Within r2SCAN+rVV10, Fr$_{2}$VS$_{2}$ (space group Ibam, no. 72) is found to have a magnetic moment per atom of 0.00 μB per atom.
Within DFT-r2SCAN, Ag$_{2}$PO$_{4}$ (space group P2$_{1}$/m, no. 11) is found to have a magnetic moment per atom of 0.14 μB per atom.
Within r2SCAN+rVV10, MnTl$_{2}$SiPo$_{4}$ (space group I$\bar{4}$2m, no. 121) is found to have a magnetic moment per atom of 0.00 μB per atom.
Within DFT-r2SCAN, Nb$_{4}$FeCo (space group I422, no. 97) is found to have a magnetic moment per atom of 0.00 μB per atom.